CH2 adsorbed on Ru(0001) precovered with 1.3 hfac per nm², 1.59 nm² cell, hfac: hexafluoroacetylacetonate / rev-vdW-DF2 (remark: this method missed its lab check on clean surfaces; the clean surface's cell may differ in width) / change in adsorption energy relative to the clean surface (positive = weaker binding): -0.05 eV